{"compound": "P63/mmc NiSb(0001) on Pnma YAlO3(110)", "method": "r2SCAN+rVV10 with HSE06 band edges", "remark": "this method failed a lab check: a barrier's change between two metals on one substrate", "Schottky barrier height for electrons [eV]": 3.29, "Schottky barrier height for holes [eV]": 4.07}
{"compound": "SrMg2N2(10-11) contacted by aluminum(100)", "method": "r2SCAN+rVV10 with HSE06 band edges", "remark": "this method failed a lab check: a barrier's change between two metals on one substrate", "Schottky barrier height for electrons [eV]": 1.86, "Schottky barrier height for holes [eV]": 1.08}
{"compound": "strontium titanate (100) contacted by ScPd3(100)", "method": "r2SCAN+rVV10 with HSE06 band edges", "remark": "this method failed a lab check: a barrier's change between two metals on one substrate", "Schottky barrier height for electrons [eV]": 0.168, "Schottky barrier height for holes [eV]": 3.17}
{"compound": "lanthanum oxyorthosilicate (10-1) contacted by platinum(111)", "method": "r2SCAN+rVV10 with HSE06 band edges", "remark": "this method failed a lab check: a barrier's change between two metals on one substrate", "Schottky barrier height for electrons [eV]": 3.40, "Schottky barrier height for holes [eV]": 2.84}
{"compound": "barium magnesium tungstate (110) contacted by FeCo(110)", "method": "r2SCAN+rVV10 with HSE06 band edges", "remark": "this method failed a lab check: a barrier's change between two metals on one substrate", "Schottky barrier height for electrons [eV]": 0.627, "Schottky barrier height for holes [eV]": 3.66}
{"compound": "tantalum pentoxide (100) contacted by SmRh(111)", "method": "r2SCAN+rVV10 with HSE06 band edges", "remark": "this method failed a lab check: a barrier's change between two metals on one substrate; 4f levels left out", "Schottky barrier height for electrons [eV]": 0.637, "Schottky barrier height for holes [eV]": 4.05}
{"compound": "ferroelectric orthorhombic zirconia(110) contacted by Ir2Si(010)", "method": "r2SCAN+rVV10 with HSE06 band edges", "remark": "this method failed a lab check: a barrier's change between two metals on one substrate", "Schottky barrier height for electrons [eV]": 1.93, "Schottky barrier height for holes [eV]": 3.57}
{"compound": "neodymium disulfide (100) contacted by silver(100)", "method": "r2SCAN+rVV10 with HSE06 band edges", "remark": "this method failed a lab check: a barrier's change between two metals on one substrate; 4f levels left out", "Schottky barrier height for electrons [eV]": -0.231, "Schottky barrier height for holes [eV]": 1.25}
{"compound": "osmium(0001) on La-ended lanthanum oxyorthosilicate (010) (X1 oxyorthosilicate type)", "method": "r2SCAN+rVV10 with HSE06 band edges", "Schottky barrier height for electrons [eV]": 2.59}
{"compound": "rhenium(0001) on alumina(0001) (corundum structure)", "method": "r2SCAN+rVV10 with HSE06 band edges", "Schottky barrier height for electrons [eV]": 5.37}
{"compound": "gold(001) on lithium phosphate (110) (lithiophosphate type)", "method": "r2SCAN+rVV10 with HSE06 band edges", "Schottky barrier height for electrons [eV]": 5.05}
{"compound": "I41md NbP(101) on P63/mmc CaIn2P2(0001), fit 2", "method": "r2SCAN+rVV10 with HSE06 band edges", "remark": "this method failed a lab check: a barrier's change between two metals on one substrate", "Schottky barrier height for electrons [eV]": 1.19, "Schottky barrier height for holes [eV]": -0.0503}
{"compound": "copper(110)/1L-MoTe2", "method": "r2SCAN+rVV10 with HSE06 band edges", "remark": "this method failed a lab check: a barrier's change between two contacts, against spectra", "Schottky barrier height for electrons [eV]": 0.492, "Schottky barrier height for holes [eV]": 0.884}
{"compound": "P6/mmm SrAg5(10-10) on F-43m InP(100)", "method": "r2SCAN+rVV10 with HSE06 band edges", "remark": "this method failed a lab check: a barrier's change between two metals on one substrate", "Schottky barrier height for electrons [eV]": 0.229, "Schottky barrier height for holes [eV]": 1.15}
{"compound": "bismuth tantalate (010) contacted by platinum(111)", "method": "r2SCAN+rVV10 with HSE06 band edges", "remark": "this method failed a lab check: a barrier's change between two metals on one substrate", "Schottky barrier height for electrons [eV]": 2.61, "Schottky barrier height for holes [eV]": 1.60}
{"compound": "MgAl2Se4(0001) contacted by cobalt disilicide (111)", "method": "r2SCAN+rVV10 with HSE06 band edges", "remark": "this method failed a lab check: a barrier's change between two metals on one substrate", "Schottky barrier height for electrons [eV]": 1.01, "Schottky barrier height for holes [eV]": 0.952}
{"compound": "rhombohedral lanthanum aluminate (10-14) contacted by hafnium disilicide (001)", "method": "r2SCAN+rVV10 with HSE06 band edges", "remark": "this method failed a lab check: a barrier's change between two metals on one substrate", "Schottky barrier height for electrons [eV]": 1.18, "Schottky barrier height for holes [eV]": 4.06}
{"compound": "Sr3GeO(010) contacted by TiAlN2(001) [rock salt (100)]", "method": "r2SCAN+rVV10 with HSE06 band edges", "remark": "this method failed a lab check: a barrier's change between two metals on one substrate", "Schottky barrier height for electrons [eV]": 0.705, "Schottky barrier height for holes [eV]": -0.0479}
{"compound": "molybdenum(110) on TiO2-ended barium titanate (001) (cubic perovskite type)", "method": "r2SCAN+rVV10 with HSE06 band edges", "Schottky barrier height for electrons [eV]": 0.0745}
{"compound": "amorphous Si0.1Zr0.9O2/gallium nitride heterojunction", "method": "r2SCAN with hybrid band edges", "remark": "a learned potential made the glass; this method failed a lab check: barrier for electrons", "electron injection barrier [eV]": 1.38}
{"compound": "scandium aluminate (100) contacted by platinum(111)", "method": "r2SCAN+rVV10 with HSE06 band edges", "remark": "this method failed a lab check: a barrier's change between two metals on one substrate", "Schottky barrier height for electrons [eV]": 3.15, "Schottky barrier height for holes [eV]": 3.38}
{"compound": "zirconium disilicide/InAlP2(001) interface", "method": "r2SCAN with HSE06 band edges", "remark": "this method failed a lab check: a barrier's change between two contacts on one III–V crystal; this method failed a lab check: a barrier's change between two nitrides or other such compounds on Si or Ge", "Schottky barrier height for electrons [eV]": 1.17, "Schottky barrier height for holes [eV]": 1.07}
{"compound": "calcium tungstate (112) contacted by platinum(111), coincidence cell 2", "method": "r2SCAN+rVV10 with HSE06 band edges", "remark": "this method failed a lab check: a barrier's change between two metals on one substrate", "Schottky barrier height for electrons [eV]": 2.16, "Schottky barrier height for holes [eV]": 3.42}
{"compound": "titanium nitride (001) on Zr-ended calcium zirconate (010) (orthorhombic perovskite type)", "method": "r2SCAN+rVV10 with HSE06 band edges", "Schottky barrier height for electrons [eV]": 1.40}